BaAcGe3 (Fddd) by HSE06 → calculated band gap 0.26 eV
GeTe2 (germanium ditelluride) (I-42d) by r2SCAN+rVV10 → energy of formation -0.02 eV per atom
Cu8In6RhSnO16 (P-1) by PBEsol+DMFT at 600 K → magnetic ions' share of the states at the poorer edge of the gap by DMFT, taken as 0 if there is no gap or a wide band sets it 0.00 %
Ga3Br5 (I4_1/acd) by r2SCAN+rVV10 → volume 30.1 Å³ per atom